Calculated properties

Task: estimate the r²SCAN on HSE06 geometries result for the Pt_{Zn} defect in wurtzite ZnO (charge -1, spin 1/2, about Cs symmetry, nucleus: Zn with 4 O at 1.98 to 1.99 Å, 2.85 Å from the atom with the most spin, mean of 2 alike) (remark: the isotropic part lacks core polarization).
Answer: ⁶⁷Zn isotropic hyperfine interaction A_iso -7.25 MHz and axial component (A∥ − A_iso)/2 of the ⁶⁷Zn hyperfine tensor 1.13 MHz